Calculated properties

According to r2SCAN, amorphous Fe59B32Co9 (remark: a learned potential made the glass; the density missed its lab check) has a mean coordination by solid-angle shells of 11.920 and a mean bond length by solid-angle shells of 2.392 Å.
According to HSE06+SOC, holes in AgCuIn2Se4 (I-4) has a highest power factor over relaxation time (300 K) of 9.5 ×10¹⁰ W/(m K² s), a highest power factor over relaxation time (600 K) of 32 ×10¹⁰ W/(m K² s) and a highest power factor over relaxation time (900 K) of 56 ×10¹⁰ W/(m K² s).
According to r2SCAN+SOC, Ag3MnS4 (I-42m, No. 121) has a magnetic anisotropy constant of 0.089 MJ/m³ and a magnetic anisotropy energy of 0.097 meV per magnetic atom.
According to r2SCAN, Sr2Zn (C2/m, No. 12) has a states at Fermi level of 0.89 per eV per atom and an unenhanced Sommerfeld coefficient of 6.27 mJ/(mol K²).
In experiments on Ag8SnSe6 (Pmn21), the optical gap is 0.83 eV (β', 295 K, absorption edge). At the G0W0@r2SCAN level, β-Ag8SnSe6 (on the r2SCAN structure) (remark: it relaxed far from the starting structure) shows a calculated least direct gap of 0.90 eV.
According to r2SCAN, Sc3PtGe3 (C2/m, No. 12) has a field gradient Vzz (Pt) of 18.9 ×10²¹ V/m² and a field gradient's asymmetry (Pt) of 0.22.
At the r2SCAN level, Sc2ZrFe (Cmcm, No. 63) shows a Curie Weiss temperature of -3.1 K and a fastest magnon speed of 78 km/s.
According to r2SCAN shifted to the HSE06 gap, Ca2PtN2 (I4/mmm, No. 139) has a direct absorption at 589 nm of 34 per μm.
According to r2SCAN+U, Fe3(AsO4)2(O2)4 (P-1, No. 2) has a distance to the next valence band of its spin of 0.05 eV.
At the r2SCAN level, the a-Sc2O3/InP interface (remark: a learned potential made the glass; this method failed its lab check) shows an insulator density of 3.718 g/cm³ and an insulator's optical permittivity of 4.258.
At the r2SCAN level, the 189Os Mössbauer spectrum of LiNbO3-type LiOsO3 (R3c) shows an isomer shift against a source of ¹⁸⁹Ir (Os) of 0.04 mm/s, a quadrupole coupling (Os) of 1.13 mm/s, a field gradient Vzz (Os) of 1.59 ×10²¹ V/m² and a field gradient's asymmetry (Os) of 0.00.
At the r2SCAN level, ZrRh2IrB (P4/mmm) shows a field gradient Vzz (Ir) of -18.1 ×10²¹ V/m², a field gradient's asymmetry (Ir) of 0.00, a quadrupole coupling size (Ir) of 358 MHz, a highest NQR line (Ir) of 179 MHz and a field gradient Vzz (B) of -0.28 ×10²¹ V/m².